GGA-PBEsol run on ScMnSi in P4/nmm, (100) surface, 3.7 Å film finished: electronic DOS in a window of about ±0.2 eV centered on the Fermi energy = 0.642 states/eV per atom, spin polarization near the Fermi level = -46.61 %, largest atomic spin magnetic moment = 1.939 Bohr magnetons
r²SCAN run on Fe5Sn in P-3m1, (10-10) surface, 7.1 Å film finished: specific surface energy = 2.07 J/m²
r²SCAN run on Cd2SeTe in #25, v_Cd^{0} (site 5 of 6), simulation box of 24 atoms finished: mean outward displacement of first-shell atoms from the defect site = -0.266 Å, maximum host-atom displacement = 0.271 Å
r²SCAN run on GeSi8C in #8, As_Ge, 1 in every 4 substituted finished: cell parameter a = 19.33 Å, lattice parameter b = 3.721 Å, c-axis length = 5.198 Å, average distance from the dopant site to its 4 nearest neighbors = 2.410 Å, relative change in mean atomic volume = -0.119 %
HSE run on SrMgPd2Ga in I-4m2, (100) surface, 4.2 Å film finished: calculated energy gap = 0.00 eV
SevenNet-l3i5 (machine-learned potential) run on Mg3YRhNi7 in #160, Au_Rh, 1 in every 4 substituted finished: ΔE_sub = 0.06 eV
r²SCAN run on Y5TeSe5 in #12 finished: cell parameter a = 12.98 Å, lattice parameter b = 5.831 Å, c-axis length = 8.240 Å, density = 5.415 g/cm^3, nearest-neighbor distance averaged over all atoms = 2.863 Å, angle β between the conventional lattice vectors a and c = 108.1 °
r²SCAN run on Sc4AgZn in P4/mmm, Al substituting for Zn, 1 in 4 finished: cell parameter a = 3.295 Å, c-axis length = 11.87 Å, average distance from the dopant site to its 8 nearest neighbors = 2.906 Å, relative change in mean atomic volume = 0.341 %
HSE06+D3 run on NbTeSeI2 in C2/m finished: calculated energy gap = 1.36 eV
SOGGA run on Sc5ZrRu6 in #12, Ta_Sc (site 3 of 3), 1 in every 10 substituted finished: electronic DOS in a window of about ±0.4 eV centered on the Fermi energy = 0.761 states/eV per atom
r²SCAN run on Nb2W2Ge3Si5 in #25 finished: cell parameter a = 4.643 Å, lattice parameter b = 4.646 Å, c-axis length = 8.109 Å
GAM run on KGeNO in Pca21, (100) surface, 8.6 Å film finished: ionization potential (IP) = 4.47 eV
HSE12s run on FrLuSe2 in #166 finished: calculated smallest direct gap = 2.882 eV, direction-averaged hole mass mh (harmonic mean) = 0.461 mₑ
r2SCAN+rVV10 run on Ti3Mo2Al in P4/mmm, neutral Al-on-Mo antisite, 24-atom cell, from the pure elements finished: defect formation enthalpy ΔHf = -1.13 eV
r²SCAN run on MgB4 in Pnma, Sb substituting for Mg, 12.5% Sb finished: calculated E_gap (HOMO-LUMO) = 0.000 eV
MACE-MPA-0+D3(BJ) (machine-learned potential) run on AlInGa6Te4Se4 in #1 finished: enthalpy of formation = -0.43 eV/atom